Computed values

With r²SCAN+rVV10, we obtain for CdInAsTe [#31] a net spin moment of 0.00 μB/atom.
Calculations on ordered In₀.₂₅Al₀.₇₅N [#31] with r2SCAN yield a net spin moment of 0.00 μB/atom.
With r2SCAN, we obtain for LaHf₂N₄ [#62] (remark: the magnetic order is undecided) a net spin moment of 0.08 μB/atom.
With r²SCAN+rVV10, we obtain for α-plumbic oxide a net spin moment of 0.00 μB/atom.
With HSE06, we obtain for CuGaSiTe₄ [#23] a net spin moment of 0.00 μB/atom.
With r²SCAN+rVV10, we obtain for CsGaSe₃ [#148] a net spin moment of 0.00 μB/atom.
Calculations on LaNi₃ [#51] with r²SCAN+rVV10 (remark: the magnetic order is undecided) yield a net spin moment of 0.14 μB/atom.
With r2SCAN, we obtain for ScAg₂In [#225] a net spin moment of 0.00 μB/atom.
Calculations on Cu₁₆Cd₇PdSi₈Te₈S₂₄ [#8] with r²SCANh yield a net spin moment of 0.00 μB/atom.
With HSE06, we obtain for RbZr₂N₃ [#139] a net spin moment of 0.00 μB/atom.
Calculations on Tl₃W₂O₈ [#166] with r2SCAN yield a net spin moment of 0.00 μB/atom.
Calculations on K₃SbO [#156] with r²SCAN+rVV10 yield a net spin moment of 0.00 μB/atom.
Calculations on Sc₂Ti₂N₅H [#5] with HSE06 yield a net spin moment of 0.00 μB/atom.
With HSE06, we obtain for AuScO₂ [#166] a net spin moment of 0.00 μB/atom.
With r2SCAN, we obtain for Zr₁₀ON₁₀ [#143] a net spin moment of 0.00 μB/atom.
Calculations on Cs2NaGdH4F2 [Imm2] with r²SCAN+rVV10 (remark: the magnetic order is undecided) yield a net spin moment of 0.70 μB/atom.